Computed values

one Zr atom filling a monovacancy 1.2 Å beneath the Cu(110) surface
functional: rev-vdW-DF2
Zr height above the topmost atoms of the clean surface: -0.85 angstrom
off-centre displacement of the zirconium atom: 0.31 angstrom
Zr–Cu NN distance: 2.60 angstrom
Bader net atomic charge Q(Zr): 1.36 e
largest shift in a host atom's position: 0.32 angstrom